orthorhombic germanium selenide, niobium atom occupying a germanium lattice site (Nb(Ge))
functional: hybrid DFT (HSE06)
r_min(Nb–Se), charge state q = +2: 2.63 angstrom
distance of the Nb atom from the lattice site, charge +2: 0.57 angstrom
r_min(Nb–Se), charge state q = +1: 2.62 angstrom
distance of the Nb atom from the lattice site, charge +1: 0.57 angstrom
r_min(Nb–Se), charge state q = 0: 2.63 angstrom
distance of the Nb atom from the lattice site, charge 0: 0.83 angstrom